Computed values

compound & symmetry & theory & result \\
\hline
InGa$_5$PSb$_5$ & Pmm2 & r²SCAN & lowest optical phonon frequency at Γ (imaginary shown as negative) 36.62 1/cm; direction-averaged lattice contribution to the thermal conductivity at room temperature 11.41 W/m·K; average lattice thermal conductivity of the isotopically pure crystal at room temperature 11.56 W/m·K \\
NaCaLaF6 & P3 & PBEsol & lowest optical phonon frequency at Γ (imaginary shown as negative) 88.63 1/cm \\